First-principles data

| Compound | System | Theory | Remark | Result |
|---|---|---|---|---|
| hydroxylated monoclinic ZrO2(-111) with 4.5 bridging OH nm⁻² | reaction O-H* + HfCp(NMe2)3 → O-Hf(NMe2)3* + CpH (HfCp(NMe2)3 = (cyclopentadienyl)tris(dimethylamido)hafnium), 1.33 nm² cell | rev-vdW-DF2//r²SCAN+rVV10 | r2SCAN+rVV10 missed its lab check on barriers; other bonds change too | transition-state energy relative to the separated reactants -0.33 eV |
| gaseous TaCl5(NH3) | name: amminepentachlorotantalum | binary-encounter-Bethe (BEB) theory on Hartree-Fock orbitals with an ωB97M-V threshold | not checked against measurements; its ionization threshold is unsure; Hartree-Fock's electronic state may differ from DFT's | k_ion (Maxwellian electrons, k_BT = 2 eV) 2.9e-16 m³/s; k_ion (Maxwellian electrons, k_BT = 3 eV) 3.1e-15 m³/s; k_ion (Maxwellian electrons, k_BT = 5 eV) 2.4e-14 m³/s; k_ion (Maxwellian electrons, k_BT = 10 eV) 1.4e-13 m³/s |